hydroxylated α-cristobalite SiO₂(101) (single silanols, 4.9 OH/nm²), reaction O-InMe2* + H2Se → O-InMe(SeH)* + CH4 (co-reactant's ligand exchange; following O-H* + InMe3 → O-InMe2* + CH4; the grafted In is bonded to one O and one OH of the surface), simulation box cross-sectional area: 1.63 nm2 by transition-state theory on r2SCAN+rVV10 (remark: this method missed its lab check on barriers) → log10 of the rate of crossing the barrier in s⁻¹ (from the gas at 1 Torr, per free site, 100 °C) -1.7, log10 of the rate of crossing the barrier in s⁻¹ (from the gas at 1 Torr, per free site, 200 °C) -1.0, log10 of the rate of crossing the barrier in s⁻¹ (from the gas at 1 Torr, per free site, 300 °C) -0.5, log10 of the rate of crossing the barrier in s⁻¹ (from the gas at 1 Torr, per free site, 400 °C) -0.1, log10 of the rate constant of crossing the barrier in s⁻¹ (from the adsorbed state, 100 °C) 2.6, log10 of the rate constant of crossing the barrier in s⁻¹ (from the adsorbed state, 200 °C) 4.3